isotropic Eliashberg theory in r2SCAN run on ZrNbB3 [Cmcm] finished: isotropic Eliashberg Tc (r2SCAN) = 0.0 K
DFT-HSE06 run on tetragonal ZnCd2MgTe4 [#82] finished: lattice thermal conductivity along the a axis at 300 K from the Boltzmann transport equation with HSE06 = 5.45 W/mK, κL along b at 300 K (BTE, HSE06) = 5.45 W/mK, lattice thermal cond. κ_latt ∥ c (T = 300 K, HSE06, Boltzmann eq.) = 5.24 W/mK, MFP below which phonons contribute 50% of κ_lat at 300 K (HSE06, BTE) = 185.8 nm, average isotopically pure lattice thermal conductivity at 300 K (BTE, HSE06) = 5.47 W/mK, Γ_4ph/Γ_total of heat-carrying modes (300 K, BTE, HSE06) = 17.3 %
DFT-PBEsol run on tetragonal Ru2MgSc3 [#123] finished: atomic volume = 18.4 Å3/atom
r2SCAN+rVV10 run on BeAl2SiN4 [Pc] finished: atomic volume = 9.3 Å3/atom